Simulation summary

Compound, Space group, Case, Functional, Result
dimolybdenum nitride, #141, interstitial Na diffusion, DFT (r2SCAN), "Bader charge of Na in the lowest-energy configuration 0.73 e; m_Na, lowest-energy state 0 Bohr magnetons; relaxation volume in the lowest-energy state 19.3 Å³; minimum Na-N distance in the ground state 2.31 Å; minimum Na-Mo distance in the ground state 2.31 Å"
RuSi, Pm-3m, "Na migration by the vacancy mechanism, on Si's site, paired with a vacancy of Si", DFT (r2SCAN), "Bader charge of Na in the lowest-energy configuration 0.75 e; m_Na, lowest-energy state 0 Bohr magnetons; relaxation volume in the lowest-energy state -3.4 Å³; minimum Na-Ru distance in the ground state 2.62 Å; minimum Na-Si distance in the ground state 2.85 Å"